With HSE06 hybrid DFT, we obtain for an N vacancy near the interface of SiO2 on Si3N4 (model 2) (0.4 Å into the amorphous SiO2 from interface 2, at a site bonded to 3 Si) (remark: one site in one model; shallow levels aren't counted; includes a wider rearrangement of the stack; the defect moves or rebonds away from this site) a thermodynamically stable charge state with EF at the valence band maximum of amorphous Si3N4 of 1 e and a stable defect charge for the Fermi level at the bottom of the conduction band of amorphous Si3N4 of -1 e.